First-principles data

r2SCAN+rVV10//rev-vdW-DF2 run on reaction AlH2(N(CH3)2)* → AlH2* + N(CH3)2* on Al-terminated θ-CuAl2(001) (remark: this method puts whole depositions too far uphill) finished: ΔE of reaction with adsorbates at infinite separation = 0.36 eV